NiPd2Sn4 (space group C2/m) / anisotropic Eliashberg theory in r2SCAN / r2SCAN superconducting critical temperature from the anisotropic Eliashberg equations: 0.0 K
FeCoSi(100) surface (space group C2/m, no. 12) / r2SCAN / surface energy per unit area: 1.84 J/m^2
HfPtSi (space group Pnma, no. 62) / r2SCAN, intrinsic part, bands filled at 300 K / SHC for spin along the spin-current direction (r2SCAN): 122 ħ/e S/cm / intrinsic spin Hall conductivity calculated with r²SCAN: 114 ħ/e S/cm
Ga(110) surface (space group C2/c, no. 15) / r2SCAN / work function: 4.11 eV; vs measured: Ga (Cmce): work function 4.1 eV